Q: What does HSEsol give for ThY2SiON4 (I4/mcm)?
A: The computed band gap is 3.07 eV.

Q: What does r2SCAN+rVV10 give for a (01-12) slab of YHoLi2Te4 (P3m1) (remark: may be polar)?
A: The specific surface energy is 0.53 J/m2.

Task: estimate the HSE06 hybrid DFT result for HfNa2GeO5 (P212121).
Answer: computed minimum direct energy gap 5.04 eV

Task: estimate the r2SCAN meta-GGA result for Nb10Zr2Ba4O17F2 (I4/mmm).
Answer: formation energy per atom -2.78 eV atom⁻¹

Q: What does HSE06 hybrid DFT give for KB4CN3 (P-6m2)?
A: The computed minimum direct energy gap is 2.01 eV.

Q: What does r2SCAN meta-GGA give for a (102) slab of V3Al2O8 (P43212)?
A: The specific surface energy is 1.36 J/m2.

Q: What does r2SCAN meta-GGA give for a (100) slab of Tl (Fm-3m)?
A: The specific surface energy is 0.37 J/m2.
In experiments on Tl (phase not stated), the mean surface energy is 0.56 J/m² (553 K).

Task: estimate the r2SCAN meta-GGA result for Rb3Cu3W2S7 (P21).
Answer: ρ 4.13 g/cm³, formation energy with respect to competing phases 58 meV per atom and atomisation energy per atom 4.23 eV atom⁻¹

Task: estimate the r2SCAN meta-GGA result for BiSm2Sb (R-3m).
Answer: average energy of a set of vacancies 2.87 eV

Q: What does r2SCAN+rVV10 give for the (110) surface of GeS2 (Ibam)?
A: The ionization energy is 6.66 eV.

Q: What does r2SCAN meta-GGA give for cubic Cu2Se (Fm-3m)?
A: The ρ is 7.11 g/cm³, the formation energy with respect to competing phases is 129 meV per atom, the atomisation energy per atom is 3.47 eV atom⁻¹ and the total DOS at the Fermi energy is 0.01 per eV per atom.
When it is measured, the density is 6.835 g/cm³ (berzelianite, X-ray). When Cu2Se (phase not stated) is measured, the cohesive energy is 3.34 eV per atom (heats of formation).

Task: estimate the HSE06 hybrid DFT result for Mo3Sr8BaO18 (P1).
Answer: computed minimum direct energy gap 3.67 eV

Task: estimate the r2SCAN meta-GGA result for PtSnSi (F-43m).
Answer: computed band gap 0.00 eV

Task: estimate the r2SCAN meta-GGA result for the (10-1) surface of Ba16TiOsW6O40 (Cm) (remark: may be polar).
Answer: specific surface energy 0.60 J/m2

Task: estimate the r2SCAN meta-GGA result for CuZrSb2 (Pmmn).
Answer: B0 94 GPa

Task: estimate the r2SCAN meta-GGA result for InZn4Mg11S16 (I4/mmm).
Answer: shear modulus of elasticity 53 GPa and elastic modulus 131 GPa

Q: What does r2SCAN meta-GGA give for a (211) slab of AlCu17P9 (I-4m2)?
A: The specific surface energy is 0.84 J/m2.

Q: What does r2SCAN+rVV10 give for a (110) slab of ReTa2P (I-42m)?
A: The work function is 4.22 eV.

Q: What does r2SCAN+rVV10 give for In24Ba28OSe19 (Cm)?
A: The ρ is 5.54 g/cm³, the formation energy with respect to competing phases is 39 meV per atom, the atomisation energy per atom is 4.06 eV atom⁻¹ and the total DOS at the Fermi energy is 0.15 per eV per atom.

Task: estimate the r2SCAN meta-GGA result for a (041) slab of RuNi4Y (Cmmm).
Answer: work function 3.94 eV

Q: What does r2SCAN meta-GGA give for a (100) slab of In4Pt2Th5 (Pbam)?
A: The work function is 3.34 eV.

Q: What does HSE06 hybrid DFT give for ReSbSiO8 (C2221)?
A: The computed band gap is 4.04 eV.

Q: What does r2SCAN meta-GGA give for Sn2Pt9Tm (P-3m1) (remark: 4f moments left out)?
A: The magnetic moment per atom is 0.00 μB per atom.

Task: estimate the r2SCAN meta-GGA result for a Vac(Ga)^{0} center in Ga2MoWB2 (Pmmn) (Ga-rich).
Answer: formation energy E_f 0.23 eV